r²SCAN gives boron trapped by the aluminum vacancy in Ti2AlC (P63/mmc) (vacancy creation plus B insertion beside 4 Al and 4 Ti, B2H6 dissociating to supply B and give off H2, removed Al at the pure element's chemical potential) (remark: not checked against measurements) a solution energy (without zero-point energy) of 2.53 eV and a solution energy (with zero-point energy) of 2.13 eV.
PBEsol on r²SCAN geometries predicts that interstitial Cu in amorphous Pd80Si20 (largest interstitial voids as initial sites, relaxed, arithmetic mean over sites) (remark: not checked against measurements; a learned potential made the glass) has a solution energy (against bulk Cu) of 0.31 eV.
r²SCAN gives interstitial I in Ir (Fm-3m) (most stable site, I next to 6 Ir, I taken from I2 gas) (remark: not checked against measurements; the small cell strains the interstitial, raising its energy) a solution energy (without zero-point energy) of 12.73 eV and a solution energy (with zero-point energy) of 12.77 eV.
r²SCAN+rVV10 on rescaled r²SCAN geometries gives fluorine trapped by the zirconium vacancy in ZrN (zirconium mononitride) (Fm-3m) (F coordinated by 3 Zr and 4 N, vacancy formation energy included, F referenced to F2 gas and removed Zr to elemental Zr) (remark: not checked against measurements) a solution energy (without zero-point energy) of 0.99 eV and a solution energy (with zero-point energy from r2SCAN) of 1.03 eV.
rev-vdW-DF2 on r²SCAN+rVV10 geometries gives one triplet O2 molecule in amorphous-phase SiO2 (most stable site in a single supercell, center 2.94 Å from the nearest unperturbed host atom, shortest guest–host distance d(O–O) = 2.97 Å) (remark: not checked against measurements; a learned potential made the glass; the search can miss sites where the gas takes an electron or reacts) a solution energy (from the free gas, negative if bound) of -0.21 eV.
optB86b-vdW on r²SCAN geometries gives Ru on Hf's site in HfB2 (P6/mmm) (rich limits set by the pure elements or spontaneous vacancies, ignoring other compounds) (remark: not checked against measurements; may not be converged with the cell's size) a solution energy (Hf-rich, Ru from bulk Ru) of 4.47 eV and a solution energy (B-rich, Ru from bulk Ru) of 1.35 eV.
PBEsol on r²SCAN geometries gives interstitial Al in amorphous TaN (largest interstitial voids as initial sites, relaxed, arithmetic mean over sites) (remark: not checked against measurements; a learned potential made the glass) a solution energy (against bulk Al) of 0.26 eV.
r²SCAN+rVV10 on rescaled r²SCAN geometries predicts that interstitial O in Rh (Fm-3m) (most stable site, O next to 4 Rh, O taken from H2O with release of H2) (remark: the same calculation in r2SCAN missed its lab check on heats of solution) has a solution energy (without zero-point energy) of 3.52 eV and a solution energy (with zero-point energy from r2SCAN) of 3.33 eV.
RPBE on r²SCAN geometries predicts that interstitial Cu in amorphous W36Si14N50 (largest interstitial voids as initial sites, relaxed, arithmetic mean over sites) (remark: not checked against measurements; a learned potential made the glass; the glass settled further at some sites) has a solution energy (against bulk Cu) of 0.74 eV.
rev-vdW-DF2 on r²SCAN+rVV10 geometries predicts that one H2 molecule in hydrogenated amorphous silicon, with 10% H (modelled as H12Si108) (at one cell's lowest site, centred 2.7 Å from the nearest atom of the undisturbed glass, closest contact H to H 2.37 Å) (remark: not checked against measurements; a learned potential made the glass) has a solution energy (from the free gas, negative if bound) of -0.16 eV.
r²SCAN+rVV10 on r²SCAN geometries gives an extra Ca atom in hydrogenated amorphous silicon carbide (SiC:H) with 42% H (charge +2, Fermi level at mid-gap, mean over cells' lowest sites) (remark: not checked against measurements; the glass is a bond-switching model) a solution energy (against bulk Ca) of 0.82 eV and a solution energy (against a free Ca atom) of -1.42 eV.
RPBE on r²SCAN geometries predicts that Ti_Zr in Zr (zirconium) (P63/mmc) (remark: not checked against measurements) has a solution energy (against bulk Ti) of 0.18 eV.